First-principles data

According to GGA-PBE, a 2D sheet of InS has a lattice constant a of 3.908 Å and a height between the outermost atoms of 5.180 Å.
When bulk PdSi (B31, Pnma) is measured, the band gap is 0 eV (a metal, no gap). According to GGA-PBE, a MnP-type PdSi(010) slab (3.5 Å film) has a computed band gap of 0.00 eV.